Relaxed structures from a DFT study of Al substituting for Si at the coincidence interface of tetragonal MoSi2(110) with O-terminated α-quartz SiO2(0001)

They can include metastable forms and reference structures, such as a clean host or a free molecule. Learned potentials proposed many of the starting structures, and made any amorphous part.

A periodic cell (AlMo47O84Si128), relaxed in r2SCAN with the first 48 atoms held:
260
Lattice="13.5521 0 0 6.7438 11.755 0 -0.2335 0.089 22.9267" pbc="T T T"
Si 16.516 5.208 0.252
Si 14.206 8.975 0.281
Si 16.353 10.419 0.336
Si 7.395 2.476 0.444
Si 11.933 5.32 0.374
Si 7.378 5.059 0.493
Si 9.69 6.48 0.521
Si 7.354 10.395 0.459
Si 11.919 10.469 0.474
Mo 9.691 11.632 0.635
Si 2.939 2.711 0.666
Mo 9.672 3.852 0.741
Mo 14.16 3.919 0.703
Mo 7.372 7.801 0.739
Mo 16.52 7.82 0.676
Mo 18.681 11.581 0.721
Si 5.207 1.284 0.845
Mo 5.17 3.839 0.82
Si 14.221 6.475 0.783
Mo 11.906 7.844 0.814
Mo 14.148 11.671 0.774
Si 9.551 1.259 0.918
Si 5.196 6.381 0.853
Si 9.777 9.135 0.862
Si 18.684 9.075 0.961
Si 13.561 1.619 1.105
Si 11.735 5.017 20.385
Si 16.52 6.663 20.63
Si 7.005 3.799 20.745
Si 12.997 10.16 20.708
Si 10.858 0.272 20.845
Si 2.146 1.629 20.866
O 11.549 3.495 20.899
Si 7.978 8.313 20.953
O 2.802 5.294 21.49
O 13.618 8.91 21.526
O 2.365 0.235 21.636
O 16.378 7.924 21.607
O 7.434 2.557 21.688
O 6.739 5.064 21.739
O 11.591 6.006 21.662
O 17.234 10.795 21.851
O 12.468 11.173 21.883
O 11.331 1.356 22
O 8.478 7.139 22.009
O 7.2 9.367 21.969
O 1.94 2.75 22.056
Si 11.523 3.014 22.494
Si 4.028 0.561 2.943
Mo 1.798 1.883 2.883
Si 8.571 3.203 2.909
Si 13.044 3.305 2.922
Si 6.3 4.48 2.931
Si 10.802 4.501 2.857
Si 15.309 4.528 2.895
Mo 8.552 5.826 2.937
Si 10.817 7.129 2.94
Si 15.354 7.147 2.92
Si 8.512 8.409 2.936
Si 13.058 8.453 2.915
Si 8.548 11.035 2.891
Si 13.068 11.019 2.903
Si 17.546 11.032 2.887
Si 8.53 0.551 3.007
Mo 6.287 1.889 3.01
Mo 10.831 1.87 2.985
Si 4.047 3.229 2.965
Mo 4.035 5.83 3.007
Mo 13.07 5.839 2.957
Si 6.309 7.115 2.976
Si 17.534 8.42 3.02
Mo 6.294 9.725 3.015
Mo 10.784 9.743 3.019
Mo 15.323 9.728 3.004
Si 13.069 0.47 3.065
Si 5.183 1.244 5.191
Si 0.665 1.251 5.21
Si 9.71 1.253 5.204
Si 2.891 2.543 5.187
Si 7.427 2.549 5.228
Si 11.936 2.554 5.213
Mo 14.198 3.843 5.185
Mo 5.161 3.855 5.227
Mo 9.684 3.855 5.204
Si 7.435 5.16 5.197
Si 11.936 5.164 5.205
Si 16.449 5.167 5.222
Si 9.656 6.447 5.179
Si 5.144 6.459 5.208
Si 14.174 6.466 5.175
Mo 7.415 7.763 5.236
Mo 11.929 7.767 5.214
Mo 16.446 7.768 5.244
Si 5.161 9.08 5.241
Si 9.672 9.079 5.203
Si 14.198 9.09 5.195
Si 7.404 10.361 5.246
Si 11.924 10.379 5.224
Si 16.427 10.372 5.21
Mo 9.645 11.705 5.203
Mo 14.175 11.694 5.234
Mo 18.696 11.685 5.235
Si 4.023 0.572 7.425
Mo 1.766 1.886 7.442
Si 10.8 7.109 7.445
Si 15.313 7.138 7.445
Si 8.563 0.605 7.465
Si 13.048 0.598 7.467
Mo 6.291 1.897 7.474
Mo 10.805 1.92 7.454
Si 4.039 3.207 7.478
Si 8.568 3.205 7.512
Si 13.056 3.191 7.527
Si 6.276 4.496 7.497
Si 10.804 4.479 7.522
Si 15.302 4.486 7.489
Mo 4.016 5.816 7.466
Mo 8.543 5.785 7.483
Mo 13.066 5.809 7.464
Si 6.28 7.112 7.502
Si 8.538 8.399 7.492
Si 13.052 8.426 7.477
Si 17.604 8.453 7.546
Mo 6.271 9.702 7.495
Mo 10.786 9.72 7.456
Mo 15.308 9.744 7.48
Si 8.51 11.014 7.484
Si 13.045 11.044 7.499
Si 17.575 11.045 7.504
Si 5.107 1.24 9.646
Mo 9.584 11.655 9.641
Mo 18.698 11.675 9.649
Si 9.796 1.278 9.726
Si 14.131 1.251 9.675
Si 2.86 2.439 9.67
Mo 5.092 3.841 9.667
Mo 14.23 3.804 9.714
Si 7.444 5.092 9.736
Si 12.015 5.083 9.737
Si 2.894 5.247 9.673
Si 9.715 6.433 9.686
Si 14.172 6.437 9.708
Mo 7.442 7.708 9.728
Mo 11.956 7.745 9.659
Mo 16.435 7.837 9.703
Si 9.724 9.034 9.736
Mo 14.129 11.728 9.686
Si 7.348 2.553 9.751
Mo 9.723 3.852 9.785
Si 5.112 6.45 9.754
Si 14.186 9.139 9.766
Si 7.369 10.322 9.778
Si 11.845 10.363 9.753
Si 16.405 10.473 9.75
Mo 5.13 9.12 10.203
Mo 11.978 2.533 10.793
Si 6.826 0.518 11.929
O 10.076 3.695 11.93
Al 2.201 3.969 11.889
Si 7.641 6.721 11.925
Si 16.661 8.702 11.942
Si 8.944 11.387 11.914
Si 12.31 7.586 11.994
O 3.825 3.288 12.172
O 18.273 8.786 12.513
O 5.495 1.223 12.565
O 12.493 2.004 12.598
O 0.867 0.09 12.729
O 8.77 5.869 12.727
O 13.598 6.995 12.784
O 9.62 10.253 12.841
O 6.349 6.679 12.952
O 15.808 9.625 12.955
O 7.778 0.239 13.215
Si 9.476 4.463 13.217
O 15.335 4.972 13.202
O 11.338 8.16 13.159
Si 4.615 2.403 13.274
Si 13.398 1.063 13.554
Si 5.557 7.913 13.642
Si 10.464 9.331 13.845
Si 14.384 6.06 13.87
O 8.316 3.629 14.043
Si 15.284 10.777 13.966
O 5.655 3.332 14.085
O 3.5 1.689 14.226
O 10.662 4.873 14.25
O 6.682 8.865 14.314
O 12.414 0.151 14.47
O 14.399 1.921 14.515
O 11.509 10.314 14.581
O 4.447 7.351 14.653
O 16.544 11.398 14.722
O 13.252 5.34 14.759
O 15.324 7.054 14.756
O 9.371 8.592 14.764
O 14.192 10.096 14.933
Si 6.986 3.546 14.982
Si 2.277 1.876 15.287
Si 11.777 5.156 15.38
Si 7.891 8.731 15.4
Si 17.912 11.768 15.488
Si 16.699 7.13 15.602
Si 12.742 10.264 15.631
O 6.766 4.928 15.797
O 7.073 2.31 16.034
O 2.463 3.287 16.023
O 10.913 1.414 16.241
O 11.402 6.522 16.177
O 7.638 7.397 16.235
O 2.341 0.646 16.343
O 7.88 10.045 16.312
O 11.872 3.897 16.389
O 3.373 5.756 16.412
O 12.699 11.658 16.428
O 12.521 8.97 16.543
O 18.2 10.565 16.537
O 16.598 8.415 16.577
Si 7.278 5.985 16.902
Si 6.582 1.217 17.125
Si 2.713 4.451 17.104
Si 11.313 2.633 17.216
Si 11.957 7.621 17.226
Si 8.508 11.188 17.251
Si 17.388 9.512 17.472
O 8.629 5.392 17.553
O 14.833 4.867 17.728
O 7.919 0.76 17.925
O 9.983 3.123 18.003
O 6.1 6.291 17.969
O 13.224 7.012 18.012
O 5.404 1.805 18.071
O 7.273 11.715 18.138
O 12.464 2.096 18.222
O 3.748 3.899 18.207
O 10.709 8.086 18.157
O 9.699 10.568 18.169
O 16.275 10.35 18.311
O 4.932 8.726 18.374
Si 9.348 4.463 18.654
Si 14.17 5.936 18.751
Si 5.564 7.382 19.047
Si 15.344 11.502 18.98
Si 13.242 0.964 19.073
Si 4.537 2.773 19.051
Si 10.338 9.372 19.072
O 10.562 5.32 19.307
O 15.378 6.712 19.476
O 8.215 4.062 19.721
O 13.214 5.125 19.761
O 11.712 9.832 19.781
O 14.145 10.83 19.808
O 3.43 1.952 19.915
O 4.433 6.669 19.928
O 6.871 7.792 19.921
O 18.894 11.821 19.894
O 9.566 0.629 19.956
O 0.754 1.683 20.046
O 5.604 3.505 20.007
O 9.235 8.936 20.181

A periodic cell (AlMo47O84Si128), relaxed in r2SCAN with the first 48 atoms held:
260
Lattice="13.5521 0 0 6.7438 11.755 0 -0.2335 0.089 22.9267" pbc="T T T"
Si 16.516 5.208 0.252
Si 14.206 8.975 0.281
Si 16.353 10.419 0.336
Si 7.395 2.476 0.444
Si 11.933 5.32 0.374
Si 7.378 5.059 0.493
Si 9.69 6.48 0.521
Si 7.354 10.395 0.459
Si 11.919 10.469 0.474
Mo 9.691 11.632 0.635
Si 2.939 2.711 0.666
Mo 9.672 3.852 0.741
Mo 14.16 3.919 0.703
Mo 7.372 7.801 0.739
Mo 16.52 7.82 0.676
Mo 18.681 11.581 0.721
Si 5.207 1.284 0.845
Mo 5.17 3.839 0.82
Si 14.221 6.475 0.783
Mo 11.906 7.844 0.814
Mo 14.148 11.671 0.774
Si 9.551 1.259 0.918
Si 5.196 6.381 0.853
Si 9.777 9.135 0.862
Si 18.684 9.075 0.961
Si 13.561 1.619 1.105
Si 11.735 5.017 20.385
Si 16.52 6.663 20.63
Si 7.005 3.799 20.745
Si 12.997 10.16 20.708
Si 10.858 0.272 20.845
Si 2.146 1.629 20.866
O 11.549 3.495 20.899
Si 7.978 8.313 20.953
O 2.802 5.294 21.49
O 13.618 8.91 21.526
O 2.365 0.235 21.636
O 16.378 7.924 21.607
O 7.434 2.557 21.688
O 6.739 5.064 21.739
O 11.591 6.006 21.662
O 17.234 10.795 21.851
O 12.468 11.173 21.883
O 11.331 1.356 22
O 8.478 7.139 22.009
O 7.2 9.367 21.969
O 1.94 2.75 22.056
Si 11.523 3.014 22.494
Si 4.022 0.561 2.946
Mo 1.792 1.882 2.887
Si 8.568 3.202 2.914
Si 13.04 3.302 2.93
Si 6.297 4.478 2.931
Si 10.799 4.499 2.86
Si 15.302 4.526 2.899
Mo 8.549 5.823 2.937
Si 10.813 7.129 2.94
Si 15.347 7.145 2.919
Si 8.508 8.41 2.937
Si 13.054 8.452 2.918
Si 8.543 11.035 2.894
Si 13.065 11.019 2.906
Si 17.544 11.032 2.895
Si 8.528 0.552 3.012
Mo 6.282 1.889 3.014
Mo 10.823 1.87 2.993
Si 4.041 3.226 2.966
Mo 4.027 5.83 3.01
Mo 13.066 5.838 2.96
Si 6.305 7.115 2.978
Si 17.531 8.421 3.022
Mo 6.289 9.726 3.018
Mo 10.78 9.743 3.021
Mo 15.321 9.725 3.012
Si 13.062 0.472 3.074
Si 5.173 1.241 5.195
Si 9.703 1.25 5.224
Si 0.653 1.25 5.224
Si 2.876 2.54 5.197
Si 7.422 2.546 5.233
Si 11.923 2.547 5.231
Mo 14.186 3.839 5.196
Mo 5.152 3.852 5.226
Mo 9.68 3.85 5.217
Si 7.43 5.16 5.195
Si 11.929 5.162 5.21
Si 16.437 5.161 5.225
Si 9.65 6.446 5.18
Si 5.139 6.458 5.207
Si 14.168 6.464 5.186
Mo 7.409 7.76 5.232
Mo 11.921 7.763 5.217
Si 5.151 9.082 5.244
Si 9.665 9.081 5.204
Si 14.187 9.091 5.197
Si 11.915 10.379 5.232
Si 16.423 10.376 5.22
Mo 9.633 11.707 5.212
Mo 14.167 11.694 5.241
Mo 18.685 11.689 5.249
Mo 16.439 7.767 5.255
Si 7.392 10.36 5.262
Si 4.009 0.567 7.433
Si 10.789 7.106 7.441
Si 8.546 0.596 7.49
Si 13.029 0.58 7.502
Mo 1.745 1.892 7.471
Mo 6.284 1.891 7.479
Mo 10.798 1.907 7.503
Si 4.028 3.206 7.468
Si 8.561 3.203 7.516
Si 13.043 3.192 7.529
Si 6.276 4.497 7.486
Si 10.798 4.477 7.539
Si 15.297 4.492 7.518
Mo 4.014 5.803 7.454
Mo 8.536 5.786 7.483
Mo 13.066 5.798 7.482
Si 6.272 7.115 7.488
Si 15.322 7.142 7.458
Si 8.525 8.404 7.487
Si 13.045 8.431 7.474
Mo 6.262 9.71 7.484
Mo 10.773 9.725 7.459
Mo 15.285 9.754 7.474
Si 8.492 11.017 7.495
Si 13.032 11.046 7.516
Si 17.586 8.445 7.552
Si 17.557 11.036 7.553
Si 5.084 1.249 9.65
Mo 5.118 3.85 9.619
Mo 11.937 7.751 9.642
Mo 16.463 7.814 9.64
Si 14.086 1.249 9.701
Si 2.893 2.444 9.661
Si 7.435 5.103 9.737
Si 2.925 5.246 9.714
Si 9.704 6.432 9.682
Si 5.114 6.473 9.727
Si 14.183 6.485 9.7
Mo 7.421 7.723 9.714
Si 9.706 9.033 9.73
Mo 9.551 11.655 9.663
Mo 14.089 11.739 9.729
Si 9.735 1.24 9.763
Si 7.345 2.57 9.755
Mo 9.714 3.849 9.79
Mo 14.265 3.812 9.791
Si 12.021 5.091 9.761
Si 14.192 9.121 9.767
Si 7.331 10.297 9.767
Si 11.823 10.365 9.764
Si 16.362 10.365 9.796
Mo 18.647 11.647 9.766
Mo 5.114 9.081 10.419
Mo 11.897 2.519 10.822
Si 15.615 4.035 11.83
Si 6.705 0.694 11.936
Si 7.641 6.77 11.911
Si 8.867 11.402 11.92
O 10.039 3.701 11.957
Si 12.286 7.668 11.955
O 3.533 3.377 12.308
Al 17.943 10.793 12.428
O 5.289 1.354 12.48
O 18.607 9.099 12.552
O 0.75 0.104 12.716
O 12.483 2.175 12.685
O 8.771 5.919 12.722
O 13.593 7.108 12.749
O 9.495 10.291 12.913
O 6.357 6.768 12.953
O 16.317 10.591 12.983
O 15.311 5.052 13.067
O 11.323 8.253 13.12
Si 9.41 4.485 13.223
O 7.618 0.68 13.291
Si 4.42 2.447 13.32
Si 13.28 1.07 13.521
Si 5.604 8.016 13.658
Si 14.334 6.122 13.796
Si 10.436 9.385 13.848
O 8.177 3.686 13.981
Si 15.254 11.251 13.971
O 18.722 11.776 14.042
O 5.487 3.339 14.148
O 3.309 1.664 14.221
O 10.564 4.839 14.325
O 4.386 7.453 14.545
O 6.715 8.848 14.49
O 13.196 5.307 14.586
O 14.171 10.221 14.615
O 11.473 10.386 14.57
O 14.18 1.675 14.732
O 15.281 7.029 14.739
O 9.42 8.592 14.809
Si 6.881 3.598 14.966
O 9.435 0.156 15.139
Si 2.143 1.837 15.35
Si 11.766 5.206 15.339
Si 11.008 0.112 15.467
Si 16.688 7.138 15.531
Si 7.97 8.717 15.503
Si 12.804 10.321 15.495
O 6.703 5.009 15.751
O 2.303 3.311 15.966
O 11.343 1.52 16.133
O 7.034 2.404 16.059
O 11.482 6.627 16.065
O 3.389 5.732 16.297
O 12.805 11.69 16.338
O 7.772 7.391 16.36
O 12.686 9.008 16.413
O 7.962 10.053 16.383
O 18.092 10.572 16.373
O 2.374 0.691 16.461
O 11.944 4.047 16.455
O 16.567 8.385 16.558
Si 7.279 5.972 16.915
Si 2.693 4.464 17.038
Si 6.593 1.25 17.11
Si 12.031 7.713 17.133
Si 11.442 2.724 17.216
Si 8.521 11.218 17.331
Si 17.355 9.519 17.405
O 8.592 5.269 17.532
O 14.848 4.94 17.696
O 7.916 0.812 17.943
O 10.034 3.081 17.942
O 6.096 6.309 17.966
O 13.231 7.07 17.993
O 10.759 8.207 18.021
O 5.38 1.764 18.059
O 3.741 3.86 18.108
O 7.226 11.733 18.133
O 12.522 2.198 18.291
O 4.938 8.763 18.293
O 16.271 10.385 18.253
O 9.691 10.643 18.288
Si 9.36 4.394 18.641
Si 14.162 5.979 18.735
Si 4.532 2.773 19.017
Si 5.555 7.424 19.019
Si 15.333 11.517 18.968
Si 13.238 0.993 19.091
Si 10.351 9.379 19.068
O 10.555 5.284 19.292
O 15.363 6.73 19.491
O 8.244 4.001 19.73
O 13.198 5.149 19.723
O 11.716 9.806 19.797
O 14.138 10.819 19.782
O 12.134 0.085 19.873
O 3.418 1.983 19.905
O 4.414 6.71 19.889
O 6.847 7.836 19.914
O 9.561 0.618 19.957
O 5.615 3.52 19.956
O 0.753 1.678 20.068
O 9.255 8.858 20.146

A periodic cell (AlMo47O84Si128), relaxed in r2SCAN with the first 48 atoms held:
260
Lattice="13.5521 0 0 6.7438 11.755 0 -0.2335 0.089 22.9267" pbc="T T T"
Si 16.516 5.208 0.252
Si 14.206 8.975 0.281
Si 16.353 10.419 0.336
Si 7.395 2.476 0.444
Si 11.933 5.32 0.374
Si 7.378 5.059 0.493
Si 9.69 6.48 0.521
Si 7.354 10.395 0.459
Si 11.919 10.469 0.474
Mo 9.691 11.632 0.635
Si 2.939 2.711 0.666
Mo 9.672 3.852 0.741
Mo 14.16 3.919 0.703
Mo 7.372 7.801 0.739
Mo 16.52 7.82 0.676
Mo 18.681 11.581 0.721
Si 5.207 1.284 0.845
Mo 5.17 3.839 0.82
Si 14.221 6.475 0.783
Mo 11.906 7.844 0.814
Mo 14.148 11.671 0.774
Si 9.551 1.259 0.918
Si 5.196 6.381 0.853
Si 9.777 9.135 0.862
Si 18.684 9.075 0.961
Si 13.561 1.619 1.105
Si 11.735 5.017 20.385
Si 16.52 6.663 20.63
Si 7.005 3.799 20.745
Si 12.997 10.16 20.708
Si 10.858 0.272 20.845
Si 2.146 1.629 20.866
O 11.549 3.495 20.899
Si 7.978 8.313 20.953
O 2.802 5.294 21.49
O 13.618 8.91 21.526
O 2.365 0.235 21.636
O 16.378 7.924 21.607
O 7.434 2.557 21.688
O 6.739 5.064 21.739
O 11.591 6.006 21.662
O 17.234 10.795 21.851
O 12.468 11.173 21.883
O 11.331 1.356 22
O 8.478 7.139 22.009
O 7.2 9.367 21.969
O 1.94 2.75 22.056
Si 11.523 3.014 22.494
Si 4.032 0.561 2.944
Mo 1.803 1.883 2.881
Si 8.579 3.203 2.909
Si 13.052 3.307 2.926
Si 6.307 4.48 2.927
Si 10.81 4.501 2.854
Si 15.315 4.528 2.895
Mo 8.559 5.827 2.935
Si 10.823 7.13 2.94
Si 15.358 7.146 2.921
Si 8.518 8.41 2.936
Si 13.064 8.453 2.914
Si 8.554 11.035 2.892
Si 13.073 11.018 2.902
Si 17.553 11.032 2.888
Si 8.538 0.551 3.004
Mo 6.294 1.889 3.007
Mo 10.84 1.87 2.981
Si 4.051 3.228 2.964
Mo 4.04 5.83 3.008
Mo 13.077 5.84 2.957
Si 6.315 7.115 2.976
Si 17.54 8.419 3.02
Mo 6.3 9.726 3.014
Mo 10.789 9.743 3.017
Mo 15.33 9.727 3.002
Si 13.078 0.471 3.067
Si 5.192 1.243 5.188
Si 0.677 1.253 5.215
Si 9.723 1.254 5.201
Si 2.899 2.544 5.189
Si 7.441 2.548 5.223
Si 11.948 2.555 5.212
Mo 14.208 3.842 5.189
Mo 5.171 3.858 5.22
Mo 9.699 3.856 5.199
Si 2.905 5.167 5.225
Si 7.448 5.162 5.191
Si 11.947 5.166 5.207
Si 9.668 6.448 5.176
Si 5.155 6.461 5.21
Si 14.185 6.463 5.181
Mo 7.426 7.765 5.233
Mo 11.939 7.766 5.213
Mo 16.456 7.765 5.241
Si 5.171 9.081 5.241
Si 9.683 9.081 5.205
Si 14.207 9.088 5.193
Si 7.415 10.363 5.247
Si 11.934 10.379 5.223
Si 16.44 10.371 5.21
Mo 9.653 11.708 5.204
Mo 14.187 11.691 5.225
Mo 18.709 11.688 5.236
Si 4.042 0.573 7.428
Mo 6.305 1.902 7.449
Si 10.814 7.109 7.442
Si 15.332 7.133 7.448
Si 8.577 0.602 7.457
Si 13.062 0.602 7.473
Mo 1.779 1.899 7.458
Mo 10.821 1.922 7.451
Si 4.058 3.207 7.462
Si 8.585 3.206 7.502
Si 13.07 3.194 7.525
Si 6.3 4.498 7.479
Si 10.822 4.479 7.528
Si 15.326 4.493 7.515
Mo 4.029 5.819 7.464
Mo 8.562 5.788 7.475
Mo 13.086 5.798 7.474
Si 6.297 7.115 7.496
Si 8.554 8.403 7.491
Si 13.068 8.428 7.475
Si 17.62 8.454 7.55
Mo 6.285 9.706 7.493
Mo 10.8 9.724 7.453
Mo 15.33 9.727 7.463
Si 8.526 11.02 7.49
Si 13.062 11.044 7.492
Si 17.588 11.044 7.503
Mo 5.154 3.851 9.612
Mo 11.964 7.745 9.649
Mo 9.598 11.662 9.646
Mo 14.163 11.724 9.614
Si 5.157 1.241 9.666
Si 9.787 1.268 9.718
Si 14.148 1.259 9.681
Si 2.939 2.449 9.665
Si 7.388 2.526 9.733
Si 7.466 5.088 9.722
Si 12.044 5.072 9.748
Si 2.963 5.225 9.731
Si 9.727 6.438 9.682
Si 5.14 6.457 9.735
Si 14.19 6.467 9.703
Mo 7.455 7.716 9.722
Mo 16.452 7.829 9.706
Si 9.742 9.045 9.734
Si 16.411 10.468 9.748
Mo 18.707 11.683 9.654
Mo 9.738 3.85 9.79
Mo 14.301 3.816 9.79
Si 14.198 9.166 9.771
Si 7.38 10.326 9.778
Si 11.882 10.38 9.766
Mo 5.143 9.122 10.208
Mo 11.945 2.492 10.803
O 10.025 3.686 11.937
Si 15.534 3.971 11.899
Si 7.63 6.728 11.916
Si 16.657 8.71 11.944
Si 8.938 11.407 11.92
Al 6.744 0.603 11.973
Si 12.281 7.624 11.978
O 3.432 3.313 12.366
O 5.293 1.394 12.484
O 18.277 8.796 12.505
O 12.463 2.005 12.611
O 0.86 0.123 12.728
O 8.753 5.877 12.726
O 13.576 7.073 12.796
O 6.329 6.674 12.933
O 9.583 10.262 12.855
O 15.796 9.584 12.979
O 15.236 4.997 13.121
O 11.278 8.149 13.136
Si 9.391 4.44 13.219
O 7.747 0.197 13.287
Si 4.432 2.433 13.337
Si 13.364 1.052 13.566
Si 5.54 7.904 13.633
Si 10.441 9.336 13.843
Si 14.302 6.093 13.862
O 8.163 3.627 13.969
Si 15.249 10.747 13.99
O 5.468 3.406 14.124
O 3.428 1.619 14.321
O 10.547 4.801 14.309
O 6.664 8.836 14.333
O 12.381 0.112 14.449
O 11.518 10.305 14.549
O 14.325 1.91 14.568
O 4.406 7.331 14.615
O 13.159 5.319 14.678
O 15.295 6.981 14.78
O 9.362 8.598 14.779
O 16.529 11.316 14.768
Si 6.862 3.552 14.956
O 14.193 10.009 14.972
Si 2.197 1.864 15.349
Si 11.715 5.111 15.378
Si 7.88 8.716 15.412
Si 17.896 11.728 15.492
Si 16.687 7.111 15.601
Si 12.733 10.229 15.624
O 6.727 4.928 15.8
O 6.978 2.297 15.988
O 2.405 3.305 16.02
O 10.903 1.385 16.234
O 11.374 6.473 16.195
O 7.647 7.379 16.249
O 7.859 10.036 16.316
O 2.26 0.669 16.436
O 11.888 3.856 16.38
O 3.385 5.747 16.42
O 12.693 11.615 16.436
O 12.444 8.937 16.524
O 16.593 8.403 16.564
O 18.221 10.546 16.558
Si 7.271 5.965 16.906
Si 6.558 1.197 17.104
Si 2.707 4.449 17.11
Si 11.319 2.596 17.211
Si 11.928 7.587 17.229
Si 8.485 11.152 17.289
O 8.622 5.349 17.54
Si 17.378 9.499 17.47
O 14.834 4.877 17.738
O 7.912 0.768 17.903
O 10.002 3.102 18.01
O 6.105 6.279 17.982
O 13.22 7.008 18
O 5.392 1.775 18.075
O 12.479 2.047 18.203
O 3.746 3.875 18.195
O 10.698 8.041 18.188
O 9.708 10.53 18.158
O 7.264 11.623 18.218
O 16.257 10.344 18.292
O 4.909 8.704 18.381
Si 9.354 4.442 18.651
Si 14.168 5.945 18.756
Si 4.54 2.758 19.048
Si 15.335 11.507 18.963
Si 13.247 0.934 19.088
Si 5.562 7.372 19.053
Si 10.344 9.348 19.078
O 10.565 5.309 19.3
O 15.376 6.724 19.478
O 8.225 4.054 19.729
O 13.216 5.132 19.766
O 11.717 9.818 19.78
O 14.138 10.84 19.803
O 9.572 0.621 19.941
O 3.435 1.95 19.924
O 4.437 6.654 19.938
O 6.87 7.796 19.92
O 18.897 11.808 19.915
O 0.758 1.685 20.039
O 5.611 3.502 19.992
O 9.239 8.937 20.193
